Calculations on intermetallic AlCu [Pm-3m, No. 221] with GGA-PBE yield a ρ of 5.570 g/cm³, an avg. NN distance r<sub>NN</sub> of 2.598 Å, a unit-cell parameter a of 3.000 Å and a shortest distance between copper and a neighbouring atom of 2.598 Å. In experiments on AlCu (body-centered orthorhombic), the density is 5.13 g/cm³.

Calculations on RuCd2Al [Pm] with GGA-PBEsol yield a ρ of 7.894 g/cm³, an avg. NN distance r<sub>NN</sub> of 2.609 Å, a unit-cell parameter a of 7.002 Å, a b-axis length of 3.027 Å, a unit cell dimension c of 7.027 Å and an angle between the a and c axes of the conventional cell of 94.59 degrees.

Calculations on the barium iron hafnium oxide BaFe<sub>2</sub>HfO<sub>6</sub> [R3, No. 146] with GGA-PBEsol yield a ρ of 7.250 g/cm³, an avg. NN distance r<sub>NN</sub> of 2.018 Å, a unit-cell parameter a of 5.404 Å, a unit cell dimension c of 14.22 Å and a mean Hf-site bond distance (CN = 6) of 2.095 Å.

Calculations on LiMnC<sub>2</sub>O<sub>6</sub> [R32, No. 155] with GGA-PBE yield a ρ of 2.980 g/cm³, an avg. NN distance r<sub>NN</sub> of 1.469 Å, a unit-cell parameter a of 4.648 Å, a unit cell dimension c of 16.26 Å and a mean Mn-site bond distance (CN = 6) of 2.074 Å.